Computed values

DFT-HSE06 run on RhV7 (I4/mmm, tetragonal), (100) slab, 10.4 Å film finished: electronic density of states near the Fermi level (within about 0.2 eV) = 0.642 states/eV per atom
DFT-r2SCAN run on WFe5Al4 (P4/mmm), (110) surface, 8.1 Å film finished: electronic density of states near the Fermi level (within about 0.2 eV) = 0.505 states/eV per atom, spin polarization P close to the Fermi level = -17.50 %, largest single-site spin moment (m_max) = 2.724 Bohr magnetons
DFT-r2SCAN run on Ag2O3Se (P21/c, monoclinic), O-site P (site 3 of 3), 4.17% P finished: total spin moment ms of the cell = 1 Bohr magnetons, largest single-site spin moment (m_max) = 0.129 Bohr magnetons
HISS run on BGa4P5 (R3m, rhombohedral), (11-20) slab, 5.6 Å film finished: computed energy gap = 0.9 eV
DFT-HSE06 run on RbKCu2H4 (F-43m) (remark: doubtful: the cell's symmetry or starting geometry may have kept it from a lower structure) finished: isotropic shear modulus μ (Hill approximation) = 21.34 GPa, Young's modulus E in the Hill approximation = 53.69 GPa
PBEsol+DMFT run on AlGaTi3 (Cm, monoclinic) finished: long-time d-shell moment in the paramagnet (maximum over sites) = 0.301 Bohr magnetons, largest instantaneous d-electron local moment = 1.678 Bohr magnetons, quasiparticle mass renormalisation = 1.273
DFT-PBEsol run on BaBi2Mn2 (I4/mmm, tetragonal), (101) slab, 12.9 Å film (remark: not the ground state) finished: WF = 3.8 eV
HLE17 run on Al4AsP2Sb (Amm2, orthorhombic), neutral Al on the Sb site, 32-atom cell finished: total spin moment ms of the cell = 0.011 Bohr magnetons, largest single-site spin moment (m_max) = 0.000 Bohr magnetons
PET-MAD-S 1.6 (machine-learned potential) run on CdPb5Se3Te3 (Pmm2, orthorhombic), Pb-site Sb (site 3 of 5), 1 in 10 finished: substitution energy E_sub = 1.2 eV
DFT-HSE06 run on HgMgTe2 (I-42d, tetragonal) finished: computed energy gap = 1.6 eV
DFT-PBEsol run on rock-salt AsIn (Fm-3m, cubic), In-site Co, 1 in 27 (remark: doubtful) finished: substitution energy E_sub = 0.6 eV
SCAN+rVV10 run on Gd3InO6 (Cmc21, orthorhombic), neutral native Gd interstitial, 40-atom cell, from the pure elements (remark: doubtful: it includes the strain energy of another functional's geometry) finished: defect formation energy = 2.5 eV
DFT-PBEsol run on Ga2N5Sc3, (001) slab, about 8 Å thick ({110} on the underlying cubic axes) finished: WF = 3.1 eV
PET-OMat-S (machine-learned potential) run on AgPt8 (I4/mmm, tetragonal), neutral B interstitial, 27-atom cell, Pt-rich finished: defect formation energy = -0.5 eV
DFT-HSE06 run on V2W (P-3m1), (10-10) surface, 11.0 Å film finished: electronic density of states near the Fermi level (within about 0.2 eV) = 0.780 states/eV per atom
r2SCAN+D3(BJ) run on Sn4S6SeTe (P3m1) (remark: doubtful) finished: electronic density of states near the Fermi level (within about 0.4 eV) = 0.123 states/eV per atom
DFT-HSE06 run on CdCu2SiTe4 (Fmm2, orthorhombic) finished: unit cell dimension a = 8.711 Å, unit-cell edge length b = 8.715 Å, cell length c = 11.90 Å, ρ = 5.718 g/cc, mean nearest-neighbour (NN) spacing = 2.590 Å, avg. distance from Cd to its 4 NNs = 2.849 Å [experimental value: CdCu2SiTe4 (tetragonal, I-42m): density 5.8811 g/cm³ (calculated from X-ray cell)]
PBEsol+SOC run on Co2NbNi (R-3m, rhombohedral), (0001) slab, 6.2 Å film finished: electronic density of states near the Fermi level (within about 0.2 eV) = 1.122 states/eV per atom, largest single-site spin moment (m_max) = 0.806 Bohr magnetons, largest orbital moment magnitude on any atom = 0.034 Bohr magnetons
DFT-PBEsol run on MoPd4W (P4/mmm, tetragonal), (110) slab, 7.7 Å film finished: computed energy gap = 0.0 eV
DFT-PBEsol run on Ga2SrYZn2 (P-3m1, trigonal) finished: wavenumber of the lowest-lying optical phonon at the Brillouin zone centre (negative if imaginary) = 84.04 cm⁻¹
MS-PBEl run on AlPt2Y (R-3m, rhombohedral), (11-20) slab, 4.3 Å film (remark: doubtful: it includes the strain energy of another functional's geometry) finished: surface energy = 1.5 J m⁻²
r2SCAN+D3(BJ)-ATM run on B2 RuV (Pm-3m, cubic), vanadium-site Ge, 1 in 16 (remark: doubtful) finished: electronic density of states near the Fermi level (within about 0.4 eV) = 0.910 states/eV per atom, spin polarization P close to the Fermi level = 54.38 %, total spin moment ms of the cell = 9.965 Bohr magnetons, largest single-site spin moment (m_max) = 1.078 Bohr magnetons
r2SCAN+D4 run on GaIn7S3Se5 (P3m1, trigonal), In-site Al (site 1 of 7), 4.76% Al finished: computed maximum bandgap in the neighbourhood of the Fermi energy = 0.860 eV, computed E_LUMO − E_HOMO = 0.860 eV
DFT-r2SCAN run on Ir7Mo (Fm-3m, cubic), Ir-site Co (next to 12 Ir), 1 in 28 (remark: doubtful) finished: total spin moment ms of the cell = 0.974 Bohr magnetons, largest single-site spin moment (m_max) = 1.891 Bohr magnetons